Simulation summary

HfTi2Au2NiAl3 [Amm2], on the lattice of HfTi2Rh2NiAl3 by PBEsol -> theoretical energy gap 0.00 eV
Ga2Ge2TeS [P2/m] by rVV10 -> mean Te–neighbor distance (3 nearest neighbors) 2.713 Å, mean S–neighbor distance (3 nearest neighbors) 2.440 Å